ordered ZnSe0.5S0.5 in No. 122 was studied in DFT-HSE06, where its net magnetic moment equals 0.00 μB/atom.

Within r2SCAN+U, Cu2KH3P2O8F2 in No. 12 (remark: the magnetic order is undecided) is found to have a net magnetic moment of 0.00 μB/atom.

Cd2AsI in No. 122 was studied in r2SCAN+rVV10, where its net magnetic moment equals 0.00 μB/atom.

Co6LaSi4 in No. 187 was studied in DFT-r2SCAN, where its net magnetic moment equals 0.00 μB/atom.

Within PBE0, Zr7Sr2O16 in No. 148 is found to have a net magnetic moment of 0.00 μB/atom.

NdPdCl in P-3m1 was studied in r2SCAN+rVV10 (remark: 4f moments left out), where its net magnetic moment equals 0.00 μB/atom.

BaSrHfSnO6 in F-43m was studied in r2SCAN+rVV10, where its net magnetic moment equals 0.00 μB/atom.

Y11Pd4Al9 in Cmmm was studied in DFT-r2SCAN, where its net magnetic moment equals 0.00 μB/atom.

Within r2SCAN+rVV10, ordered Ba0.5Ca0.5ZrO3 in No. 44 is found to have a net magnetic moment of 0.00 μB/atom.

Within DFT-r2SCAN, Rh6SrSi4 in No. 187 is found to have a net magnetic moment of 0.00 μB/atom.

cubic CdO2 in No. 205 was studied in PBE0, where its net magnetic moment equals 0.00 μB/atom.

TaCu3Se2S2 in No. 35 was studied in DFT-r2SCAN, where its net magnetic moment equals 0.00 μB/atom.

LaAg4Ga2 in Cmmm was studied in DFT-PBEsol, where its net magnetic moment equals 0.00 μB/atom.

Within DFT-r2SCAN, Zr3Ba2S8 in No. 12 is found to have a net magnetic moment of 0.00 μB/atom.

Within DFT-r2SCAN, RbO3 in No. 14 is found to have a net magnetic moment of 0.00 μB/atom.

AlY2Te in No. 63 was studied in DFT-r2SCAN, where its net magnetic moment equals 0.00 μB/atom.

Within DFT-r2SCAN, Sc3Sb2Te in No. 139 is found to have a net magnetic moment of 0.00 μB/atom.

CsAsCl4 in No. 4 was studied in DFT-r2SCAN, where its net magnetic moment equals 0.00 μB/atom.

Within rev-vdW-DF2, W2N in No. 141 is found to have a net magnetic moment of 0.00 μB/atom.

Within rev-vdW-DF2, Y4P3 in No. 166 is found to have a net magnetic moment of 0.00 μB/atom.

Within r2SCAN+rVV10, Tl3BS3 in No. 11 is found to have a net magnetic moment of 0.00 μB/atom.

Y5GeTe5 in C2/m was studied in r2SCAN+rVV10, where its net magnetic moment equals 0.00 μB/atom.

Within DFT-r2SCAN, TaTi2Ge2 in No. 127 is found to have a net magnetic moment of 0.00 μB/atom.

Within DFT-r2SCAN, SnZnNa2O4 in No. 7 is found to have a net magnetic moment of 0.00 μB/atom.

Within DFT-r2SCAN, MgOHF in No. 62 is found to have a net magnetic moment of 0.00 μB/atom.

Zn2AsN3 in No. 36 was studied in DFT-r2SCAN, where its net magnetic moment equals 0.00 μB/atom.

Within r2SCAN+rVV10, AgZn2GaSe4 in Cm is found to have a net magnetic moment of 0.00 μB/atom.

Cu2MgP2O8 in No. 1 was studied in r2SCAN+U+rVV10, where its net magnetic moment equals 0.00 μB/atom.

Within DFT-PBEsol, Co2Y3Ge3 in No. 63 is found to have a net magnetic moment of 0.00 μB/atom.

Within vdW-DF-cx, HfGeTe in No. 129 is found to have a net magnetic moment of 0.00 μB/atom.

Within DFT-r2SCAN, HfSc in No. 187 is found to have a net magnetic moment of 0.00 μB/atom.

Within DFT-r2SCAN, Ga3La4Ge in No. 25 (remark: the magnetic order is undecided) is found to have a net magnetic moment of 0.18 μB/atom.